TaN (P-6m2), free-standing 1.3 nm thick (0001) film, 9 atomic layers, both faces Ta-terminated, with 6.7 N atoms/nm² adsorbed in an ordered layer on the top face
functional: RPBE on rescaled r2SCAN geometries
remark: a slightly lower magnetic state may exist
density of states at the Fermi level (per atom of the conductor): 0.309 states/(eV atom)

TiN (Fm-3m), free-standing 1.06 nm thick (100) film, 5 atomic layers, with 5.6 H atoms/nm² adsorbed in an ordered layer on the top face
functional: RPBE on rescaled r2SCAN geometries
density of states at the Fermi level (per atom of the conductor): 0.432 states/(eV atom)

RuAl (Pm-3m), Mg randomly substituted for Ru, 6.1 per 100 lattice sites, or 12% of the Ru sites
functional: PBEsol
density of states at the Fermi level: 0.60 states/(eV atom)

Rh (Fm-3m), Nb randomly substituted for Rh, 2.9 per 100 lattice sites
functional: LDA on PBEsol geometries
density of states at the Fermi level: 1.2 states/(eV atom)

NbSi2 (P6_222), freestanding [0001]-oriented nanowire, 0.87 nm in diameter,, 27 atoms per repeat, as Nb9Si18
functional: RPBE on rescaled r2SCAN geometries
remark: partly reconstructed from the ideal cut; functionals differ widely on its moments
density of states at the Fermi level: 0.592 states/(eV atom)

Ru65Nb35 (amorphous), melt-quenched
functional: r2SCAN on PBEsol geometries
remark: a learned potential made the glass
density of states at the Fermi level: 0.85 states/(eV atom)

Mo (Im-3m), Ru randomly substituted for Mo, 3.0 per 100 lattice sites
functional: r2SCAN on PBEsol geometries
density of states at the Fermi level: 0.63 states/(eV atom)

ZrN (Fm-3m), free-standing 1.03 nm diameter [100] nanowire, 32 atoms per repeat, as Zr16N16
functional: RPBE on rescaled r2SCAN geometries
density of states at the Fermi level: 0.610 states/(eV atom)

Al (Fm-3m), Ti randomly substituted for Al, 12.0 per 100 lattice sites
functional: PBEsol
density of states at the Fermi level: 0.51 states/(eV atom)

Ru35Mo65 (amorphous), melt-quenched
functional: PBEsol
remark: not fully relaxed; a learned potential made the glass
density of states at the Fermi level: 0.92 states/(eV atom)

Al3Zr (I4/mmm), suspended (001)-oriented film, 1.94 nm in thickness,, D023 structure, 13 atomic layers, both faces Al-terminated and cut 2.14 Å above the next Al/Zr layer
functional: r2SCAN
density of states at the Fermi level: 0.428 states/(eV atom)

Ir (Fm-3m), Sb randomly substituted for Ir, 2.9 per 100 lattice sites
functional: LDA on PBEsol geometries
density of states at the Fermi level: 0.89 states/(eV atom)